First-principles data

When barium scandium tantalum oxide (Ba2ScTaO6) (#123) (+1.5% uniaxial deformation along [100], cell otherwise fixed) is calculated with SevenNet-l3i5 (machine-learned potential), the strain energy is 2.803 meV per atom and the applied uniaxial stress (σ > 0 for tension) is 4.029 GPa.

When an ultrathin sheet of zirconium sulfide (ZrS2) (ε_biax = +1.5% in plane) is calculated with GFN1-xTB (tight binding), the strain energy is 5.115 meV per atom and the mean in-plane 2D stress (positive = tensile) is 1.404 N/m.

When an ultrathin sheet of WSSe (uniaxial Δa/a_0 = +1.5% at fixed transverse dimensions, with a the shortest lattice vector) is calculated with PET-OMat-S (machine-learned potential), the strain energy is 2.584 meV per atom and the uniaxial stress as force per unit width (positive for tension) is 1.768 N/m.

We ran SevenNet-0 (machine-learned potential) on niobium tungsten vanadium oxide (NbWV2O8) (#35) ((100)-plane biaxial strain: +2.4%, cell clamped out of plane) (remark: doubtful: it relaxed to a cell whose proportions differ from the given one's by over 8%) and found that its strain energy is 19.15 meV per atom and its average in-plane stress (σ_xx + σ_yy)/2 (tensile > 0) is 10.40 GPa.

When InGa2P2As (Imm2) (-2.4% uniaxial strain along [100]) is calculated with MACE-MPA-0 (machine-learned potential), the strain energy is 4.060 meV per atom and the applied uniaxial stress (σ > 0 for tension) is -2.302 GPa.

We ran GGA-PBEsol on zabuyelite (Li2CO3) (C2/c) (+1.6% biaxial strain in the (001) plane) and found that its strain energy is 1.619 meV per atom and its average in-plane stress (σ_xx + σ_yy)/2 (tensile > 0) is 1.828 GPa.

When CoNi3Si8 (Pm-3m) (-1% biaxial strain in the (111) plane) is calculated with PET-OMat-S (machine-learned potential), the strain energy is 1.782 meV per atom and the average in-plane stress (σ_xx + σ_yy)/2 (tensile > 0) is -2.236 GPa.

We ran MACE-MPA-0 (machine-learned potential) on magnesium cadmium zinc oxide (MgCd3Zn4O8) (#156) (-0.5% uniaxial deformation along [0001]) and found that its strain energy is 0.136 meV per atom and its applied uniaxial stress (σ > 0 for tension) is -0.617 GPa.

When gallium sulfide (GaS) (#166) (-1% uniaxial deformation along [1-100]) is calculated with PBE+D3(BJ), the strain energy is 0.741 meV per atom and the applied uniaxial stress (σ > 0 for tension) is -0.968 GPa.

When an ultrathin sheet of GeSe (ε_biax = +0.5% in plane) is calculated with DFT-LDA, the strain energy is 0.437 meV per atom and the mean in-plane 2D stress (positive = tensile) is 0.383 N/m.

When Sr2MnFeO6 (P4/mmm) (+1.5% shear strain between [110] and [001]) is calculated with SevenNet-l3i5 (machine-learned potential), the strain energy is 0.642 meV per atom and the shear stress component is 1.153 GPa.

When Zn4ZrSb2As2 (#123) ((001) biaxial strain, ε = +1.5%) is calculated with r2SCAN meta-GGA (remark: doubtful), the strain energy is 3.267 meV per atom.

We ran PET-OMAD-S (machine-learned potential) on barium platinum sulfide (BaPt2S3) (#92) ((001) biaxial strain, ε = +0.8%) and found that its strain energy is 0.758 meV per atom and its average in-plane stress (σ_xx + σ_yy)/2 (tensile > 0) is 0.646 GPa.

We ran PET-OMat-S (machine-learned potential) on a sheet of Nb2CS2 (+3% uniaxial strain along a shortest lattice vector) and found that its strain energy is 9.180 meV per atom and its uniaxial stress as force per unit width (positive for tension) is 5.129 N/m.

When barium titanium tin oxide (Ba2TiSnO6) (#123) ((110) biaxial strain, ε = -2%) is calculated with DFT-LDA (remark: doubtful), the strain energy is 13.20 meV per atom.

When Nb3VC2 (P3m1) (+3.6% shear strain between [0001] and [11-20]) is calculated with r2SCAN meta-GGA, the strain energy is 2.832 meV per atom and the shear stress component is 1.837 GPa.